## PtZnGa (P-62m)
HSE06 results
remark: doubtful: it includes the strain energy of another functional's geometry
formation energy: -0.59 eV per atom

## Sn4Se3S3 (P2/m)
r2SCAN+D3(BJ) results
density of states within about 0.4 eV of the Fermi level: 0.359 states/eV per atom
highest zone-centre vibration of the computed cell: 268.7 cm⁻¹
energy of mixing from Sn2Se3 and Sn2S3 in the R-3m structure: 7.635 meV/atom

## Nb2SnS3Se3 (P3m1)
rVV10 results
lowest optical phonon at the zone centre (negative if imaginary): 24.14 cm⁻¹

## SnGeSiO6 (P312), -3% biaxial strain in the (0001) plane
r2SCAN results
calculated band gap: 3.57 eV

## Ti2VSi3 (Amm2)
optB86b-vdW results
volume: 13.9 Å³ per atom

## SrCuGe2Si (I4mm)
r2SCAN results
density of states within about 0.2 eV of the Fermi level: 0.185 states/eV per atom
Drude plasma energy (mean over directions): 5.316 eV
Drude plasma energy (in the basal plane): 6.322 eV
Drude plasma energy (along c): 2.201 eV
resistivity times mean free path, ρλ (mean over directions): 20.71 10⁻¹⁶ Ω m²
resistivity times mean free path, ρλ (in the basal plane): 15.14 10⁻¹⁶ Ω m²

## chromium monocarbide (CrC) (Fm-3m), +1.6% biaxial strain in the (110) plane
SOGGA results
density of states within about 0.2 eV of the Fermi level: 1.088 states/eV per atom
mean Fermi velocity: 2.726 10⁵ m/s
spin polarisation near the Fermi level: 40.20 %
largest spin moment on one atom: 0.828 μB
energy relative to the unstrained cell: 5.393 meV/atom
mean in-plane stress, positive in tension: 7.299 GPa

## CsGeF3 (R3c)
PBEsol results
remark: without LO-TO splitting
highest zone-center phonon frequency: 530 cm⁻¹